DFT results

When trigonal ordered Ga₀.₅Al₀.₅N (P3m1) is calculated with evGW0 from r²SCAN, the least direct gap by evGW0 is 4.92 eV.
When the (010) surface plane of triclinic Mo6 S4 Se4 Sm1 (P1) is calculated with DFT (r2SCAN) (remark: on the SmS side of (010), next to Mo, S and Sm), the barrier to splitting gaseous N2 in r2SCAN is 4.50 eV, the energy of N2's fragments side by side in r2SCAN is 3.13 eV and the transition-state energy for splitting N2 in r2SCAN is 4.503 eV.
When tetragonal Ba₂MgSi₂O₇ is calculated with hybrid DFT (HSE06), the formation energy is -3.08 eV/atom.
When orthorhombic ordered Hf₀.₅Zr₀.₅Ge₂ (Amm2) is calculated with DFT-PBEsol, the bulk modulus is 122 GPa.
When MgZn4Te5 (P3m1) is calculated with hybrid DFT (HSE06), the calculated band gap is 2.29 eV.
We ran hybrid DFT (HSE06) on spinel MgRh₂O₄ and found that its calculated least direct gap is 3.12 eV.
We ran r²SCAN+rVV10 on In5Se8 (F-43m) and found that its shear modulus is 9 GPa and its Young's modulus is 25 GPa.
We ran r²SCAN+rVV10 on rhombohedral Mo1 S8 Ta3 (R3m) (remark: the magnetic order is undecided) and found that its net magnetic moment is 0.00 μB/atom.